{"formula": "orthorhombic K₂Se₃", "sg": "Cmc2₁", "xc": "r2SCAN+rVV10", "formation energy [eV/atom]": -0.96}
{"formula": "monoclinic PuRb₅O₆", "sg": "C2/m", "xc": "r2SCAN+U", "formation energy [eV/atom]": -2.04}
{"formula": "tetragonal IrYbGe₃", "sg": "I4mm", "xc": "r2SCAN", "formation energy [eV/atom]": -0.58}
{"formula": "tetragonal Pd₅TiP", "sg": "P4/mmm", "xc": "r2SCAN", "formation energy [eV/atom]": -0.62}
{"formula": "HfPd2Zn3", "sg": "P6/mmm", "xc": "r2SCAN", "formation energy [eV/atom]": -0.48}
{"formula": "triclinic PtLa₄Br₅", "sg": "P-1", "xc": "r2SCAN+rVV10", "formation energy [eV/atom]": -1.85}
{"formula": "Ag6ReF12", "sg": "R-3", "xc": "r2SCAN", "formation energy [eV/atom]": -1.56}
{"formula": "KGd(SO4)2", "sg": "P-1", "xc": "r2SCAN", "formation energy [eV/atom]": -2.25}
{"formula": "C16H14N2O3", "sg": "P-1", "xc": "r2SCAN+rVV10", "formation energy [eV/atom]": -0.16}
{"formula": "cubic IrFe₇", "sg": "Im-3m", "xc": "r2SCAN", "formation energy [eV/atom]": -0.10}
{"formula": "monoclinic Mo₈Ta₃", "sg": "C2/m", "xc": "r2SCAN", "formation energy [eV/atom]": -0.14}
{"formula": "monoclinic V₂InTl₃Cl₉", "sg": "C2/m", "xc": "r2SCAN+U+rVV10", "formation energy [eV/atom]": -1.27}
{"formula": "tetragonal NpCuF₆", "sg": "I4/m", "xc": "r2SCAN", "formation energy [eV/atom]": -3.12}
{"formula": "rhombohedral BiBa₂At", "sg": "R-3m", "xc": "r2SCAN+rVV10", "formation energy [eV/atom]": -1.49}
{"formula": "monoclinic NaCeO₅P", "sg": "C2/c", "xc": "r2SCAN", "formation energy [eV/atom]": -2.88}
{"formula": "triclinic MgMn₆P₆O₂₄", "sg": "P1", "xc": "r2SCAN+U", "formation energy [eV/atom]": -2.34}
{"formula": "rhombohedral Zn₁₇MgSc", "sg": "R3m", "xc": "r2SCAN", "formation energy [eV/atom]": -0.12}
{"formula": "monoclinic EuTcP₂O₈", "sg": "C2/m", "xc": "r2SCAN", "formation energy [eV/atom]": -2.50}
{"formula": "tetragonal Pd₂RhHf", "sg": "P4/mmm", "xc": "r2SCAN", "formation energy [eV/atom]": -0.82}
{"formula": "tetragonal Ni₃YSi", "sg": "P4mm", "xc": "r2SCAN", "formation energy [eV/atom]": -0.58}
{"formula": "tetragonal SnIr₄La₂Sb₃", "sg": "P-4m2", "xc": "r2SCAN", "formation energy [eV/atom]": -0.74}
{"formula": "rhombohedral Cr₈ZnCu₃Se₁₆", "sg": "R3m", "xc": "r2SCAN", "formation energy [eV/atom]": -0.75}
{"formula": "Ca2HfTiP4", "sg": "P2/m", "xc": "r2SCAN", "formation energy [eV/atom]": -1.35}
{"formula": "orthorhombic PdCdCsF₅", "sg": "Imma", "xc": "r2SCAN", "formation energy [eV/atom]": -2.25}